First-principles data

Formula, Symmetry, System, Functional, Remark, Result
Al₂In₂Au₂AgCuTe₈, C2, -, hybrid DFT (HSE06), -, crystallographic density D_x 6.237 g/cm3; ⟨d_NN⟩ 2.669 Å; lattice parameter a 8.841 Å; b lattice parameter 12.73 Å; c lattice constant 8.846 Å; conventional-cell β 90.01 deg
In₃Au₃Ni₄, P2/m, -, MACE-MPA-0 (machine-learned potential), -, V/N 17.2 A^3/atom
RuMo₂Ti₂, I4/mmm, -, PET-MAD-S 1.6 (machine-learned potential), -, ΔE_f -0.46 eV per atom
Mo₅V₄Ta, P4/mmm, -, DFT (LDA), doubtful: it includes the strain energy of another functional's geometry, ΔE_f -0.11 eV per atom
Li₆Co₄TiHf₅, Amm2, -, DFT-PBEsol, -, ΔE_f -0.04 eV per atom
c-Zr3N4, I-43d, "Mn substituting for Zr, 1 in 12", DFT-PBEsol, "doubtful: the moment doesn't fit the electron count, so bands are partly filled on this k-mesh", total magnetization of the cell 3.225 Bohr magnetons; maximum local spin moment 3.007 Bohr magnetons
Au4AgCu2, Pbam, "neutral Ag-on-Cu antisite, 28-atom cell", hybrid DFT (HSE06), -, electronic density of states near the Fermi level (within about 0.4 eV) 0.254 states/eV per atom
Bi₂TeO₅, Aem2, "gallium substituting for tellurium (Ga_Te), 1 in 4", DFT (LDA), -, total magnetization of the cell 0.999 Bohr magnetons; maximum local spin moment 0.125 Bohr magnetons
Ga4TeS3, Cm, -, rVV10, -, lowest q = 0 optical phonon frequency ν_opt (minus sign if imaginary) 58.22 cm-1
(100) GaMgNO surface, Pca2₁, 11.2 Å film, DFT (r2SCAN), -, ionization energy 5.15 eV
(110) AlAu₃Mn₂ surface, P4mm, 4.8 Å film, DFT (r2SCAN), doubtful, electronic density of states near the Fermi level (within about 0.2 eV) 0.390 states/eV per atom; spin polarisation of the electronic states near the Fermi level -24.82 %
AgTi₂, I4/mmm, "antimony substituting for titanium (Sb_Ti), 1 in 18", HSEsol, -, electronic density of states near the Fermi level (within about 0.4 eV) 0.464 states/eV per atom
Cd3Hg2Zn3S8, P3m1, "neutral Cd interstitial, 48-atom cell, from the pure elements", DFT (r2SCAN), -, energy of formation 1.20 eV
AlBN2, R3m, "neutral Al vacancy, 64-atom cell", TPSS, -, total magnetization of the cell 3 Bohr magnetons; maximum local spin moment 0.578 Bohr magnetons
LaRhGa4SiGe, P4mm, -, hybrid DFT (HSE06), -, ΔE_f -0.60 eV per atom
Cu₂MgP₂O₈, P1, "germanium substituting for phosphorus (Ge_P) (site 2 of 2), 1 in 8", B3LYP, doubtful, calculated largest eigenvalue gap in the neighborhood of the Fermi level 1.945 eV; calculated energy of the lowest unoccupied state relative to the highest occupied state 1.945 eV
CaTiF₆ (calcium hexafluorotitanate), -, "slab model of the (001) surface, about 8 Å thick", TASK, -, ionization energy 10.19 eV
TlLi₂AsS₄, I-42m, -, PET-MAD-S 1.6 (machine-learned potential), without LO-TO splitting, highest optical phonon frequency at Γ 399 cm-1
TlSrO₂Br, P2₁/m, -, hybrid DFT (HSE06), -, ΔE_f -1.64 eV per atom
ZnCuHf, P31m, "cadmium substituting for copper (Cd_Cu) (next to 6 Hf and 3 Zn), 1 in 9", DFT (r2SCAN), -, electronic density of states near the Fermi level (within about 0.4 eV) 0.539 states/eV per atom
(101) Cu₅Ag₂ surface, I4/mmm, 8.2 Å film, DFT-PBEsol, -, electronic density of states near the Fermi level (within about 0.2 eV) 0.318 states/eV per atom
(11-20) SnMn₂F₆ surface, P-31m, 8.3 Å film, HSE03, -, magnetic moment per atom 1.11 μB/atom
bismuth-I, -, "substitutional potassium atom (K_Bi), 1 in 32", optB88-vdW, -, electronic density of states near the Fermi level (within about 0.4 eV) 0.306 states/eV per atom
Zn₄Cd₂SeTe₅, P3m1, "neutral vacant cadmium site (Vac_Cd) (site 2 of 2), 36-atom cell", DFT (r2SCAN), "doubtful: the moment doesn't fit the electron count, so bands are partly filled on this k-mesh", total magnetization of the cell 0.676 Bohr magnetons; maximum local spin moment 0.082 Bohr magnetons